compound & symmetry & system & method & remark & result \\
\hline
Mg2Cu3Zn & P63/mmc & Al substituting for Zn, 1 in 6 & GGA-PBEsol & - & N(E) within ~0.4 eV of E_F 0.332 states/eV per atom \\
triclinic ordered PbS₀.₅Te₀.₅ & #1 & phosphorus replacing sulfur (PS) (site 2 of 3), substitution level 1/6 & SevenNet-l3i5 (machine-learned potential) & - & substitution energy E_sub 1.14 eV \\
Ta3V2C5 & - & (100) film, about 9 Å thick ({211} on the underlying cubic axes) & HSE & - & work function φ 4.10 eV \\
tetragonal ScFeSi & #129 & neutral silicon vacancy (VSi), 24 atoms per supercell & r²SCAN & doubtful & N(E) within ~0.4 eV of E_F 0.706 states/eV per atom; spin polarisation in the vicinity of the Fermi level -8.95 %; net magnetic moment of the simulation cell (spin only) 6.14 μB; maximum site-projected spin moment 2.325 μB \\